{"compound": "Ba3CdO", "space_group": "I4/mcm", "method": "r²SCAN+rVV10", "formation energy [eV/atom]": -1.3}